Computed values

Crystal  Case  Theory  Remark  XPS chemical shift of C 1s vs. C bonded to 2 H, N and C in Hf(NEtMe)4(g) [eV]
amorphous SiO₂ with 4.1 OH groups/nm²  C atom (in C12H33HfN4; bonded to 2 H, N and C; C-N 1.46 Å, C-C 1.53 Å; one of 3 alike) of reacted Hf(NEtMe)4 (turned into C12H33HfN4 (with H from the slab, on O)), surface concentration Γ = 0.69 nm⁻²  PBEsol ΔSCF on r²SCAN+rVV10 geometries  not checked against measurements; one small patch, and a learned potential made the glass; the surface is metastable, as it has a lower form; other products may be lower  -0.64